Computed values

According to LAK on r2SCAN geometries, an O atom (bonded to 2 In and 1 Ga at 1.82 to 2.29 Å) in low-density a-InGaZnO4 model with ρ = 5.24 g·cm⁻³ (non-defective cell, melt-quench realization 3) (remark: such values missed their lab check; a learned potential made the glass) has a quadrupole coupling C_Q of ¹⁷O of 3.99 MHz.